Calculated properties

The initial uptake of (cyclopentadienyl)tris(dimethylamido)hafnium with no inhibitor on bare Cu(111) versus β-Si3N4(0001) with 6.0 Si-H and 6.0 NH per nm² (precursor at 10 Pa) was studied in transition-state theory on r2SCAN+rVV10 (no better than guessing on published processes) (remark: this method missed its lab check on sticking probabilities; first steps on ideal surfaces, not a film's selectivity; this approach missed its lab check on selectivity; uptake on Cu(111) may be too high), where its log10 uptake-rate ratio, Cu(111) vs. H-terminated Si3N4, at 150 °C equals 20.7, its log10 uptake-rate ratio, Cu(111) vs. H-terminated Si3N4, at 250 °C equals 18.4 and its log10 uptake-rate ratio, Cu(111) vs. H-terminated Si3N4, at 350 °C equals 16.3.